DFT results

non-crystalline HfO₂ carrying 6.7 OH per nm² of surface, surface Hf atom (bonded to 6 O, and to N of the adsorbate; 3.0 Å below the adsorbate-free surface's top heavy atom) beside the adsorbed product of the step O-H* + ZrCp(NMe2)3 → O-Zr(C5H5)(NMe2)2* + HNMe2, surface concentration Γ = 0.84 nm⁻² by PBEsol ΔSCF on r2SCAN+rVV10 geometries (remark: its lab check passed, but had no case like this; one small patch, and a learned potential made the glass; its calibration, in a metal, may not carry over; the product may have lower forms; less sure for a transition metal in a compound) => Hf 4f7/2 binding energy (referenced to the vacuum level of the adsorbate-free surface, calibrated to one measured line) 20.53 eV